First-principles data

transition-state theory on r2SCAN+rVV10 run on bare molybdenum(110), tricarbonyl(cycloheptatriene)molybdenum adsorbed on a full inhibitor layer of trimethoxy(propyl)silane (bound by Si(nPr)(OMe)3 → SiC5H13O2* + CH2O* + ½ H2; 2.0 per nm²), in-plane cell area 1.54 nm² (remark: not checked against measurements; it binds more strongly between the inhibitors; with estimated vibrations) finished: Arrhenius activation energy of molecular desorption at 250 °C = 0.66 eV, log10 of the prefactor of molecular desorption in s⁻¹ at 250 °C = 17.9, log10(k_des/s⁻¹) for molecular desorption at 150 °C = 10.0, log10(k_des/s⁻¹) for molecular desorption at 250 °C = 11.5, log10(k_des/s⁻¹) for molecular desorption at 350 °C = 12.6
r2SCAN+rVV10 run on 6-cation-layer free-standing (001) slab of C2/m θ-Al₂O₃, 2×1 slab supercell, top and bottom each binding 2 NH₃ per 34 Å² cell, (hkl) in the 11.8 × 2.9 × 5.6 Å setting (remark: not checked against measurements) finished: surface energy σ (mean of both faces, relative to the crystal and free NH3 at 0 K) = 0.6 J/m2, excess energy over the bulk corundum-type α phase (space group R3̄c) and isolated NH₃ at 0 K = 177.8 meV per cation, energy of the crystal that it was cut from relative to the bulk α (corundum, R-3c) phase = 76.9 meV per cation, ΔE per adsorbed NH₃ with respect to the clean film (negative when adsorption is favored) = -2.304 eV
one-shot HSE06 on r2SCAN+rVV10 orbitals and geometries run on M-phase (P21/c) HfO₂ (1̄11) film with 6 layers of metal ions and vacuum on both sides, Nd-doped in the first subsurface cation layer, 2 Nd on Hf sites and 1 oxygen vacancy per 44 Å², unpassivated (remark: the same calculation in r2SCAN+rVV10 missed its lab check) finished: segregation energy from the film's middle (negative if favorable) = -0.355 eV per Nd
optB88-vdW//rev-vdW-DF2 run on bond scission of adsorbed SiH₂F₂ that gives SiH₂F* and F* on ruthenium (0001) (remark: the same calculation in rev-vdW-DF2 missed its lab check; the path may rise further; it probably has a faster way to split; only an estimate, as no saddle converged; a reactant or product has no intact minimum) finished: saddle-point energy with respect to the gaseous reactant = -0.22 eV
r2SCAN+rVV10//rev-vdW-DF2 run on the reaction SiH3CH3* → SiH2CH3* + H* on Si-terminated HfSi(210) (axes b < c < a) (remark: the same calculation in rev-vdW-DF2 missed its lab check) finished: intrinsic activation energy of the surface step, from the adsorbed reactant = 0.21 eV, saddle-point energy with respect to the gaseous reactant = -1.14 eV
rev-vdW-DF2//r2SCAN+rVV10 run on Si0.5Ge0.5(100)-(2×1), with one H on each dimer atom, after replacing 6.5 H per nm² by I, removal of one surface atom as SiI(g), 1.23 nm² cell (remark: not checked against measurements; an upper bound; one random arrangement of the alloy) finished: ΔE_rem (minimum over sites found, any ligands supplied by the surface) = 4.65 eV
r2SCAN on HSE06 geometries run on diamond cubic Si, scandium at an interstitial site (Scᵢ), charge +2, spin 1/2, about C3v symmetry, nucleus: Si with 4 Si at 2.33 to 2.48 Å and 1 Sc at 2.49 Å, 2.49 Å from the atom with the most spin finished: ∫(ρ↑ − ρ↓) dV over the atom's Voronoi cell = 0.023 electrons
CCSD(T)//PBE0-D3(BJ) run on gas-phase reaction Hf(NEt2)(OMe)3 → HfH(OMe)3 + EtN=CHMe (remark: not checked against measurements) finished: enthalpy of reaction at 298 K = 168.8 kJ/mol
r2SCAN+rVV10 run on M-phase (P21/c) Hf₀.₅Zr₀.₅O₂ (100) film with 6 layers of metal ions and vacuum on both sides, clean slab, biaxial strain ε = -3%, Hf planes alternating with Zr planes (remark: not checked against measurements) finished: σxx of the identically strained bulk (x ∥ 5.05 Å in-plane lattice vector, tensile > 0) = -14.39 GPa, in-plane normal stress of the equally strained bulk transverse to the 5.05 Å lattice vector (positive in tension) = -8.28 GPa, abs(σxy) of the bulk at equal strain (x ∥ 5.05 Å cell edge, xy = film plane) = 0.01 GPa, longitudinal surface stress along the 5.05 Å edge of the surface cell (negative if compressive) = 2.31 N/m, in-plane surface stress normal to the 5.05 Å lattice vector (positive = tensile) = -1.08 N/m, absolute shear surface stress along the 5.05 Å lattice vector = 0.01 N/m
optB88-vdW//rev-vdW-DF2 run on SiCl₂F₂ adsorbate on TaSi₂(101̄2), Si-terminated (remark: the same calculation in rev-vdW-DF2 missed its lab check) finished: adsorption energy (negative values indicate binding) = -0.43 eV, formation energy relative to HF(g), SiH₄(g), HCl(g) and H₂(g) = -4.72 eV
r²SCAN run on self-trapped holes (a peroxide at charge +2) in amorphous In-Zn oxide (In:Zn = 1:1), on atoms within a few Å of an O site at the top of the valence band, originally bonded to Zn at 1.95 Å, Zn at 1.97 Å, Zn at 2.00 Å, In at 2.23 Å (remark: a learned potential made the glass; not checked against measurements, and a related check on crystals missed; one site in one model; the holes would rather be in the valence band) finished: (2+/0) thermodynamic transition level below the conduction band edge = 1.23 eV, (2+/0) thermodynamic transition level above the valence band edge = -0.34 eV
r2SCAN+rVV10 run on pristine TiN(100), tetrakis(dimethylamido)hafnium adsorbed on a full inhibitor layer of ethanol (bound by EtOH → C2H5O* + ½ H2; 6.7 per nm²), less one molecule per cell,, in-plane cell area 1.78 nm² finished: smallest separation between an Hf atom of the molecule and an H atom of an inhibitor = 3.12 Å, height of the precursor Hf atom above the topmost heavy atom of the undisturbed layer = 3.0 Å, Q_Bader(adsorbate) = 0.02 e